Calculated properties

Mo(110) surface with a 1/2 ML (2×1) oxygen overlayer in threefold sites, surface Mo atom (bonded to 2 O and 10 Mo, and to Cl of the adsorbate; 1.1 Å below the adsorbate-free surface's top heavy atom; one of 2 alike) beside reacted TaCl5 (split into Cl4Ta (on Mo and O) and Cl (on Mo)), coverage 0.89 per nm²
functional: r2SCAN+rVV10
remark: other products may be lower
distance from Mo to its nearest bonded O neighbour: 2.03 Å
longest Mo-O bond distance: 2.07 Å
smallest bond length d(Mo–Mo): 2.58 Å
Mo-Mo bond length (max): 3.19 Å
surface–adsorbate Mo–Cl bond length: 2.87 Å